When a C atom (bonded to O and 2 C, and to Pt of the surface; C-O 1.34 Å, C-C 1.43 to 1.53 Å, C-surface Pt 2.24 Å) of intact adsorbed hexafluoroacetylacetone (enol) on bare Pt(111) (coverage 0.94 per nm²) is calculated with r2SCAN ΔSCF on r2SCAN+rVV10 geometries (remark: its lab check passed, but had no case like this), the core-level C 1s binding energy (from the Fermi level, calibrated to one measured line) is 285.95 eV.

We ran PBEsol ΔSCF on r2SCAN+rVV10 geometries on a C atom (bonded to 2 H, C and Zn; one of 2 alike) of intact adsorbed ZnEt2 on β-Si3N4 (10-10) with surface densities of 4.5 nm⁻² for NH2 and 4.5 nm⁻² for NH (coverage 0.76 per nm²) (remark: its lab check passed, but had no case like this) and found that its core-level C 1s binding energy (from the vacuum level of the adsorbate-free surface, calibrated to one measured line) is 287.78 eV.

We ran r2SCAN ΔSCF on r2SCAN+rVV10 geometries on a C atom (in a molecule with no bond to the surface; bonded to 2 H, C and Ru; one of 2 alike) of intact adsorbed tricarbonyl(2,3-dimethylbutadiene)ruthenium on amorphous Al2O3 with 7.2 OH per nm² (coverage 0.90 per nm²) (remark: its lab check passed, but had no case like this; one small patch, and a learned potential made the glass; the surface is metastable, as it has a lower form) and found that its core-level C 1s binding energy (from the vacuum level of the adsorbate-free surface, calibrated to one measured line) is 289.36 eV.

We ran RPBE ΔSCF on r2SCAN+rVV10 geometries on a C atom (in a molecule with no bond to the surface; bonded to 3 H and C; one of 2 alike) of intact adsorbed SiMe3(NEt2) on 1 ML H(fcc)/Ru(0001) (coverage 0.99 per nm²) (remark: its lab check passed, but had no case like this; at best metastable, as a reacted form is lower) and found that its core-level C 1s binding energy (from the Fermi level, calibrated to one measured line) is 284.22 eV.